Simulation summary

r2SCAN+rVV10 run on free-standing (101) slab of monoclinic (P21/c) HfO2 with 3 cation layers, bare (remark: not checked against measurements; the film left that phase as it relaxed, and what it became depends on the search) finished: interlayer spacing between cation layers 1 and 2 (numbered from the surface, averaged over both faces) = 1.092 Å
r2SCAN+rVV10 run on a free-standing (110) film of 6 cation layers cut from rutile (P42/mnm) SnO2, 2×1 cell, bare (remark: not checked against measurements) finished: interlayer spacing between cation layers 1 and 2 (numbered from the surface, averaged over both faces) = 3.399 Å, interlayer spacing between cation layers 2 and 3 (numbered from the surface, averaged over both faces) = 3.353 Å, interlayer spacing between cation layers 3 and 4 (numbered from the surface, averaged over both faces) = 3.353 Å